Crystal, Symmetry, Case, Method, Remark, Result
the gas-phase oxidative addition Pt(CH3)2(CO) + GeH4 → PtH(GeH3)(CH3)2(CO), -, -, ωB97X-D3(BJ), -, Hirshfeld charge on the Pt in the first reactant 0.26 e; Ge-H distance (reacting bond in the second reactant) 1.53 Å; Ge-H Mayer bond order (reacting bond in the second reactant) 0.96; Hirshfeld charge on the Ge in the second reactant 0.24 e
interstitial fluorine just below the ruthenium (10-10) surface, -, "the most weakly bound atom of an adsorbed layer of 10.1 F atoms/nm² (7 per cell), with the others left on the surface, most stable site 2.15 to 4.3 Å deep", BEEF-vdW on rescaled rev-vdW-DF2 geometries, the same calculation in rev-vdW-DF2 missed its lab check on pure metals, energy relative to F on the surface 5.50 eV
monoclinic (P21/c) Hf0.5Zr0.5O2 with Eu on 18.8% of the cation sites and compensating vacancies on 4.69% of the O sites, -, "stress-free, one quasi-random Hf13Zr13Eu6O61 cell", HSE06 on r2SCAN+rVV10 geometries, not checked against measurements; the polar phase is strongly distorted; a more distorted form of the stress-free polar phase is lower; 4f levels left out, highest filled level relative to the polar Pca21 phase's (aligned at the anions) -0.05 eV; lowest empty level relative to the polar Pca21 phase's (aligned at the anions) -0.08 eV
GaN, -, "N self-interstitial paired with an Al dopant on a Ga site (N_{i}–Al_{Ga}), charge 0, C1 symmetry, local vibrational mode: the 2nd highest of 6, shared by the defect's Al and N", HSE06 at r2SCAN's lattice, -, harmonic wavenumber 816 cm-1
"Si0.5Ge0.5(100)-(2×1), with one H on each dimer atom", -, "band of the antisymmetric deformation of CH3 bonded to N (the higher in wavenumber of 2 such; 3 modes per cell) at the reacting site after the step Si-H* + Hf(NEtMe)4 → Si-Hf(NEtMe)3* + HNEtMe, 1.2 nm² cell", rev-vdW-DF2, not checked against measurements; one random arrangement of the alloy; the product may have lower forms, "infrared intensity (per cell, field normal to the surface) 5.7 km/mol"
tetragonal Ti2CN, I4_1/amd, "diffusion of Ti-site Ca via Ti vacancies, an ordered alloy", optB86b-vdW on r2SCAN geometries, not checked against measurements; activation energies built on it missed their lab check, migration barrier (in all three dimensions) 4.37 eV; top of the highest hop in which the guest moves (above the lowest guest-vacancy pair) 3.59 eV
substitutional H on one Sc site 2.6 Å below the Sc-terminated ScSi(010) surface, -, "axes c < a < b, H sits at the side of the vacancy, whose formation is included", BEEF-vdW on rescaled rev-vdW-DF2 geometries, "the same calculation in rev-vdW-DF2 missed its lab check on pure metals; run without spin, though it may be magnetic", "substitution energy (H taken from gaseous ½ H2, Sc returned to solid Sc) 3.07 eV; segregation energy (from the like site 4.8 Å deep, negative if this site is favored) -0.13 eV"
N2H4* → NH2NH* + H* on Ir(111) already carrying 2.9 × 10¹⁴ PF3/cm², -, 1.03 nm² cell, harmonic transition-state theory on RPBE//rev-vdW-DF2, any barrier to entering the layer is left out, "log10 of the reaction probability per collision from the gas (300 °C, if the layer doesn't block it) -4.6"
"Si dangling bond back-bonded to one Ge, one O and one Si near the interface of HfO2/SiO2 on Si0.5Ge0.5(001) pseudomorphically strained to Si", -, "0.4 Å into the Si0.5Ge0.5 from interface 4, the lower (001) face of Si0.5Ge0.5 against SiO2, total charge 0, reaction: Si-H + H2O → Si-OH + H2", DFT (r2SCAN), one path at one site in one model; not checked against measurements, forward barrier 2.39 eV
RuTi, Pm-3m, "Re migration by the vacancy mechanism, on Ti's site, paired with a vacancy of Ti", DFT (r2SCAN), not checked against measurements; activation energies built on it missed their lab check, migration barrier (in all three dimensions) 3.77 eV; top of the highest hop in which the guest moves (above the lowest guest-vacancy pair) 3.77 eV
hexagonal TaSi2, P6_222, "V_Si–S complex, S next to 5 Ta and 7 Si, including the vacancy's formation, S taken from S2 gas, removed Si referred to the pure element", PBEsol on rescaled r2SCAN geometries, not checked against measurements, solution energy (without zero-point energy) 0.08 eV; solution energy (with zero-point energy from r2SCAN) 0.11 eV
NH3-aided aqueous reaction of water with the InP model cluster In(OH)2(H2O)-PH2 that breaks the In–P bond, -, "3 further explicit waters, etchant at 1 mol/L, hydrolysis", PBE0-D3(BJ)/SMD//B3LYP-D4, "this method missed its lab check; the change with temperature is unreliable; the metal has fewer neighbors than in many solids, so may react far more easily than its film; the metal may hold too few waters; ωB97M-V's barriers on metals are below measured ones", "log10 of the Eyring rate per bond in s⁻¹ (80 °C, 1 mol/L of etchant) -1.2"